{"compound": "MgCu2-type GdAl2(100) slab", "system": "outermost layer half a plane of Gd, subsurface 2 Al", "method": "r²SCAN", "shift of the outer Gd atoms toward the vacuum, relative to the slab midplane [Å]": -0.11}
{"compound": "SrSi6", "space_group": "Cmcm", "system": "(110) surface, ending in 2 Si over Sr", "method": "r²SCAN", "shift of the outer Si atoms toward the vacuum, relative to the slab midplane [Å]": -0.52}
{"compound": "rhombohedral SbI3", "space_group": "R-3", "system": "(10-14) surface, ending in half a plane of I over SbI2", "method": "r2SCAN+rVV10", "shift of the outer I atoms toward the vacuum, relative to the slab midplane [Å]": 0.03}
{"compound": "orthorhombic Ca3Mn2O7(100) slab", "space_group": "Cmc2_1, no. 36", "system": "outermost layer O, subsurface Ca", "method": "r2SCAN+U", "shift of the outer O atoms toward the vacuum, relative to the slab midplane [Å]": 0.00}
{"compound": "barium chromate(VI)", "space_group": "Pnma, no. 62", "system": "(100) facet, outermost layer BaO, subsurface O", "method": "r²SCAN", "shift of the outer Ba atoms toward the vacuum, relative to the slab midplane [Å]": -0.31, "shift of the outer O atoms toward the vacuum, relative to the slab midplane [Å]": -0.30}
{"compound": "LaNi2P2(103) slab", "space_group": "I4/mmm, no. 139", "system": "outermost layer Ni, subsurface P", "method": "r²SCAN", "shift of the outer Ni atoms toward the vacuum, relative to the slab midplane [Å]": -0.62}
{"compound": "Fe2MnGa(111) slab", "space_group": "P4/mmm, no. 123", "system": "outermost layer Fe2MnGa, subsurface Fe2MnGa", "method": "r²SCAN", "shift of the outer Mn atoms toward the vacuum, relative to the slab midplane [Å]": 0.11, "shift of the outer Fe atoms toward the vacuum, relative to the slab midplane [Å]": -0.11, "shift of the outer Ga atoms toward the vacuum, relative to the slab midplane [Å]": 0.16}
{"compound": "Ge3O4(100) slab", "space_group": "P4_2/mbc, no. 135", "system": "outermost layer Ge (out of GeO2), subsurface 2 O (out of GeO2) and Ge", "method": "r²SCAN", "shift of the outer Ge atoms toward the vacuum, relative to the slab midplane [Å]": -0.20}
{"compound": "Sc3PtSi3(001) slab", "space_group": "Pnma, no. 62", "system": "outermost layer Si, subsurface Sc", "method": "r²SCAN", "shift of the outer Si atoms toward the vacuum, relative to the slab midplane [Å]": -0.14}
{"compound": "KPrF4(001) slab", "space_group": "Pnma, no. 62", "system": "outermost layer K, subsurface F", "method": "r²SCAN", "shift of the outer K atoms toward the vacuum, relative to the slab midplane [Å]": -0.15}
{"compound": "AgSbTeO6(10-12) slab", "space_group": "P-31c, no. 163", "system": "outermost layer 2 O, subsurface 2 O and SbTe", "method": "r²SCAN", "shift of the outer O atoms toward the vacuum, relative to the slab midplane [Å]": -0.08}
{"compound": "3R-silver indium oxide(01-15) slab", "system": "outermost layer half a plane of Ag, subsurface O", "method": "r²SCAN", "shift of the outer Ag atoms toward the vacuum, relative to the slab midplane [Å]": -0.75}